Simulation summary

With DFT-r2SCAN, we obtain for LaPt12Cu21Zn2 (space group R-3) a net magnetic moment of 0.00 μB per atom. With DFT-r2SCAN, we obtain for the (001) face of Hf2N5Sc2Sr (space group C2/m) a work function of 2.25 eV. With r2SCAN+U+rVV10, we obtain for CaCu6O8 (space group C2/m) a shear modulus of 40 GPa and a Young's modulus of 106 GPa. Calculations on AgTaO3 (space group C2/m) with DFT-r2SCAN yield a net magnetic moment of 0.00 μB per atom. Calculations on Er2S3 (space group Pnma) with DFT-r2SCAN yield a bulk modulus of 88 GPa. With DFT-r2SCAN, we obtain for the (110) face of Ag7MnO12 (space group F-43m) (without spin polarization) a work function of 5.92 eV. With DFT-r2SCAN, we obtain for brannerite-type O6V2Zn a density of 4.36 g/cm³, an energy above competing phases of 4 meV/atom and a cohesive energy of 5.43 eV/atom. As measured, O6V2Zn (C2) has a density of 4.38 g/cm³ (single crystal, X-ray density). With DFT-r2SCAN, we obtain for InN2Sc (space group R-3m) a volume of 12.0 Å³ per atom. With HSE06+MBD-FI (on r2SCAN+D4's structures), we obtain for HfTe3 (space group P2_1/m) (scheme: MBD-FI, parts: layers) an exfoliation energy in HSE06+MBD-FI of 23.7 meV/Å². With r2SCAN+rVV10, we obtain for BiAs3O6 (space group P212121) a shear modulus of 18 GPa and a Young's modulus of 46 GPa. Calculations on C41Si39 (space group P-4m2) with DFT-HSE06 yield a net magnetic moment of 0.00 μB per atom. Calculations on BeMgTe3Zn (space group P3_1) with r2SCAN+rVV10 yield a formation energy of -0.65 eV per atom. With DFT-r2SCAN, we obtain for Hf7N8Sr (space group Fm-3m) a shear modulus of 169 GPa and a Young's modulus of 415 GPa. Calculations on CaMoN16O24Zr22 (space group Pm) with r2SCANh yield a formation energy of -2.83 eV per atom. With r2SCAN+rVV10, we obtain for CdZn3Sn4N8 (space group P-4) a net magnetic moment of 0.00 μB per atom. Calculations on Ga12O17 (space group P-1) with DFT-r2SCAN yield a theoretical band gap of 2.49 eV.